Simulation summary

At the DFT-r2SCAN level, Al3 Fe4 Ge1 in P4/mmm, no. 123 shows a per-atom electron population of the occupied Ge(4p) states of 2.9 and a mean energy of the filled germanium 4p states measured from the Fermi level of -4.98 eV.

At the DFT-r2SCAN level, C8 Cl5 Pr8 in P2₁/c, no. 14 shows a per-atom electron population of the occupied Pr(5d) states of 1.9, a mean energy of the filled praseodymium 5d states measured from the Fermi level of -3.39 eV, a per-atom electron population of the occupied C(2p) states of 3.0, a mean energy of the filled carbon 2p states measured from the Fermi level of -4.51 eV, a per-atom electron population of the occupied Cl(3p) states of 5.4 and a mean energy of the filled chlorine 3p states measured from the Fermi level of -6.07 eV.

According to r²SCAN+U, Cr1 Ga2 Mo1 O6 in C2/c, no. 15 has a per-atom electron population of the occupied Ga(4s) states of 0.5, a Ga 4s-band center vs. VBM (occupied states) of -7.05 eV, a per-atom electron population of the occupied Ga(4p) states of 0.7, a Ga 4p-band center vs. VBM (occupied states) of -4.99 eV, a per-atom electron population of the occupied Cr(3d) states of 4.1 and a Cr 3d-band center vs. VBM (occupied states) of -2.82 eV.

At the DFT-r2SCAN level, Rh1 Sb1 Se1 in P2₁3, no. 198 shows a per-atom electron population of the occupied Rh(4d) states of 8.3, a Rh 4d-band center vs. VBM (occupied states) of -2.35 eV, a per-atom electron population of the occupied Sb(5s) states of 1.7, a Sb 5s-band center vs. VBM (occupied states) of -9.11 eV, a per-atom electron population of the occupied Sb(5p) states of 3.0 and a Sb 5p-band center vs. VBM (occupied states) of -3.11 eV.

At the DFT-r2SCAN level, Cu1 Mg1 Sb1 Se3 in P2₁/m, no. 11 shows a per-atom electron population of the occupied Cu(3d) states of 9.7, a mean energy of the filled copper 3d states measured from the Fermi level of -2.75 eV, a per-atom electron population of the occupied Sb(5s) states of 1.9, a mean energy of the filled antimony 5s states measured from the Fermi level of -9.76 eV, a per-atom electron population of the occupied Sb(5p) states of 2.5 and a per-atom electron population of the occupied Se(4p) states of 4.8.

At the DFT-r2SCAN level, Ca1 H6 N3 Rb1 in C2/c, no. 15 shows a per-atom electron population of the occupied Rb(4p) states of 6.0, a Rb 4p-band center vs. VBM (occupied states) of -10.73 eV, a per-atom electron population of the occupied N(2p) states of 4.5, a N 2p-band center vs. VBM (occupied states) of -2.76 eV, a per-atom electron population of the occupied H(1s) states of 0.4 and a H 1s-band center vs. VBM (occupied states) of -5.89 eV.

At the DFT-r2SCAN level, Ga1 Na3 O6 Rh2 in C2/m, no. 12 shows a per-atom electron population of the occupied O(2p) states of 5.0 and an O 2p-band center vs. VBM (occupied states) of -3.93 eV.

At the r²SCAN+rVV10 level, α-Tl₂Te₂O₅ shows a per-atom electron population of the occupied Te(5p) states of 1.9, a Te 5p-band center vs. VBM (occupied states) of -4.50 eV, a per-atom electron population of the occupied O(2p) states of 5.0 and an O 2p-band center vs. VBM (occupied states) of -2.93 eV.